DFT results

| crystal | system | method | remark | minimum W-Si distance between adsorbate W and surface Si [Å] | minimum W-Ge distance between adsorbate W and surface Ge [Å] | minimum Cl-Ge distance between adsorbate Cl and surface Ge [Å] | minimum Cl-Si distance between adsorbate Cl and surface Si [Å] | largest Δd(W-Cl) on adsorption [Å] |
|---|---|---|---|---|---|---|---|---|
| WCl5 adsorbed on bare Si0.5Ge0.5(100), with buckled dimers (p(2×2)) | coverage 0.82 per nm², intact | r2SCAN+rVV10 | distant slab atoms move, so it may depend on the cell's size; one random arrangement of the alloy; at best metastable, as a reacted form is lower in r2SCAN+rVV10 | 2.65 | 2.52 | 2.28 | 2.20 | 0.396 |